Q: What does r2SCAN+rVV10 give for Cs2ZnO2 (cesium zinc oxide) (Ibam, orthorhombic) (remark: no self-trapped carrier was found)?
A: The electron self-trapping energy is 0.00 eV.